{"formula": "monoclinic Tl₂TeSeO₆F₂", "sg": "Pm", "xc": "HSE06", "remark": "doubtful: it includes the strain energy of another functional's geometry", "ΔH_mix relative to TlSeO₃F (P21/m) and TlTeO₃F (P21/m) [meV per atom]": -1.438}